- Mn₃Ru₄Ga [Pmmm]: r²SCAN avg. Bader charge (Mn) 0.72 e, avg. Bader charge (Ru) -0.64 e, avg. Bader charge (Ga) 0.42 e
- C₂H₁₈MgN₂O₁₂S₂ [P1̄]: r2SCAN+rVV10 avg. Bader charge (N) -1.17 e, avg. Bader charge (H) 0.47 e, avg. Bader charge (Mg) 1.79 e, avg. Bader charge (C) 0.31 e, avg. Bader charge (S) 4.07 e, avg. Bader charge (O) -1.40 e
- GaCrTiO₆ [P4₂nm]: r2SCAN+U avg. Bader charge (Ga) 2.05 e, avg. Bader charge (Cr) 2.24 e, avg. Bader charge (Ti) 2.41 e, avg. Bader charge (O) -1.12 e
- BiCoSe [P213]: r²SCAN avg. Bader charge (Bi) 0.47 e, avg. Bader charge (Co) 0.17 e, avg. Bader charge (Se) -0.65 e
- Mg₃NiPd₂ [P4/mmm]: r²SCAN avg. Bader charge (Mg) 1.57 e, avg. Bader charge (Ni) -1.57 e, avg. Bader charge (Pd) -1.58 e
- C₁₃H₉Cl₂NO₃S [P1̄]: r2SCAN+rVV10 avg. Bader charge (C) 0.11 e, avg. Bader charge (H) 0.14 e, avg. Bader charge (O) -1.32 e, avg. Bader charge (N) -1.44 e, avg. Bader charge (S) 3.15 e, avg. Bader charge (Cl) -0.23 e
- SrCaPdAu [F4̄3m]: r²SCAN avg. Bader charge (Sr) 1.32 e, avg. Bader charge (Ca) 1.37 e, avg. Bader charge (Pd) -1.33 e, avg. Bader charge (Au) -1.36 e
- CsK(NO₃)₂ [C2/c]: r²SCAN avg. Bader charge (Cs) 0.92 e, avg. Bader charge (K) 0.91 e, avg. Bader charge (N) 0.88 e, avg. Bader charge (O) -0.60 e
- La₆CoIn [C2/m]: r²SCAN avg. Bader charge (La) 0.53 e, avg. Bader charge (Co) -1.56 e, avg. Bader charge (In) -1.61 e
- Sr₂Au₆Ga [Fm3̄m]: r²SCAN avg. Bader charge (Sr) 1.48 e, avg. Bader charge (Au) -0.62 e, avg. Bader charge (Ga) 0.75 e
- La6RuRhPt2 [R3]: r²SCAN avg. Bader charge (La) 1.20 e, avg. Bader charge (Ru) -1.81 e, avg. Bader charge (Rh) -1.72 e, avg. Bader charge (Pt) -1.84 e
- Y₆In₂O [Fm3̄m]: r²SCAN avg. Bader charge (Y) 1.13 e, avg. Bader charge (In) -2.36 e, avg. Bader charge (O) -1.61 e
- NbPdB [Cmcm]: r²SCAN avg. Bader charge (Nb) 1.45 e, avg. Bader charge (Pd) -0.60 e, avg. Bader charge (B) -0.85 e
- Zr₂PtAl₃ [R3̄m]: r²SCAN avg. Bader charge (Zr) 1.21 e, avg. Bader charge (Pt) -3.62 e, avg. Bader charge (Al) 0.40 e
- Nd3Rh4Ge13 [Pm-3n]: r²SCAN avg. Bader charge (Nd) 1.57 e, avg. Bader charge (Rh) -0.81 e, avg. Bader charge (Ge) -0.11 e
- C₁₅H₁₁Br₂CuN₂O [P1̄]: r2SCAN+rVV10 avg. Bader charge (N) -1.31 e, avg. Bader charge (H) 0.07 e, avg. Bader charge (Cu) 0.67 e, avg. Bader charge (C) 0.20 e, avg. Bader charge (O) -1.21 e, avg. Bader charge (Br) -0.31 e
- La₂Cu₂In [Cmmm]: r²SCAN avg. Bader charge (La) 1.31 e, avg. Bader charge (Cu) -0.82 e, avg. Bader charge (In) -0.99 e
- La8RuGe2 [C2/m]: r²SCAN avg. Bader charge (La) 0.71 e, avg. Bader charge (Ru) -1.96 e, avg. Bader charge (Ge) -1.86 e
- Mn₄ZnC₂As [P6̄m2]: r²SCAN avg. Bader charge (Mn) 0.90 e, avg. Bader charge (Zn) -0.19 e, avg. Bader charge (C) -1.39 e, avg. Bader charge (As) -0.62 e
- AcCr₄Se₈ [R3̄m]: r2SCAN+rVV10 avg. Bader charge (Cr) 1.25 e, avg. Bader charge (Ac) 2.07 e, avg. Bader charge (Se) -0.88 e
- Tb₂Ni₂Al [Immm]: r²SCAN avg. Bader charge (Tb) 1.33 e, avg. Bader charge (Ni) -1.50 e, avg. Bader charge (Al) 0.35 e
- Ti₂Se₉ [P1̄]: r2SCAN+rVV10 avg. Bader charge (Ti) 1.64 e, avg. Bader charge (Se) -0.36 e
- CrPd₉Cu₂ [P4/mmm]: r²SCAN avg. Bader charge (Cr) 1.04 e, avg. Bader charge (Pd) -0.18 e, avg. Bader charge (Cu) 0.31 e
- La₄CeTh₃N₈ [R3̄m]: r²SCAN avg. Bader charge (La) 1.63 e, avg. Bader charge (Ce) 1.77 e, avg. Bader charge (Th) 2.21 e, avg. Bader charge (N) -1.86 e